Computed values

compound  symmetry  theory  result
Cr9 Cu3 Se16  R3m, No. 160  r2SCAN  mean Bader basin volume V_Bader of Cu 15.0 Å3; mean Bader basin volume V_Bader of Cr 11.0 Å3; mean Bader basin volume V_Bader of Se 26.4 Å3
Au3 Hf1  I4/mmm, No. 139  r2SCAN  mean Bader basin volume V_Bader of Hf 12.9 Å3; mean Bader basin volume V_Bader of Au 19.8 Å3
Bi1 In2 Se4 Sn1  P2/m, No. 10  r2SCAN+rVV10  mean Bader basin volume V_Bader of Bi 24.8 Å3; mean Bader basin volume V_Bader of In 22.9 Å3; mean Bader basin volume V_Bader of Sn 23.5 Å3; mean Bader basin volume V_Bader of Se 29.9 Å3
As1 K2 Na1 O4  P2_1/m, No. 11  r2SCAN  mean Bader basin volume V_Bader of K 20.2 Å3; mean Bader basin volume V_Bader of Na 8.3 Å3; mean Bader basin volume V_Bader of As 7.9 Å3; mean Bader basin volume V_Bader of O 18.5 Å3